| formula | symmetry | system | theory | remark | result |
|---|---|---|---|---|---|
| GaGeO3 | P-31m | - | AFQMC on the volume (with the RPA's size correction) | - | bulk modulus by AFQMC 137.8 GPa; volume by AFQMC 12.42 Å³ per atom; correction by AFQMC to the volume -0.1 % |
| monoclinic Al2VO5 | C2/c | - | r²SCAN+U | - | shear modulus 136 GPa; Young's modulus 341 GPa |
| Ba2Ti5O9 | P4/mmm | - | r2SCAN meta-GGA | the magnetic order is undecided | magnetic moment 0.02 μB/atom |
| Na6CeO5 | Cmcm | - | r2SCAN meta-GGA | - | magnetic moment 0.00 μB/atom |
| tetragonal Fe5SiB2 | I4/mcm | (111) facet | r2SCAN meta-GGA | - | surface energy 2.47 J/m2 |
| cubic Mn3Co8Si5 | Pm-3m | - | PBEsol+DMFT at 600 K with a fixed double counting | - | magnetic ions' share of the states at the poorer edge of the gap by DMFT, taken as 0 if there is no gap or a wide band sets it 0.00 % |
| B2 MgAu | Pm-3m | (211) facet | r2SCAN meta-GGA | - | work function 3.94 eV |
| triclinic Ag2CdSiTe3Se | P1 | - | r2SCAN meta-GGA | - | density 5.65 g/cm³; energy above competing phases 28 meV/atom; cohesive energy 2.88 eV/atom |